First-principles data

Calculations on NiCu2Au2 (C2/m) with r²SCAN yield a shear elastic modulus of 37.8 GPa, a tensile modulus of 106 GPa, a Poisson's ratio ν of 0.40, a crystal density of 14 g cm⁻³, an inverse volume compressibility of 169 GPa and a universal anisotropy index (5G_V/G_R + K_V/K_R − 6) of 2.4.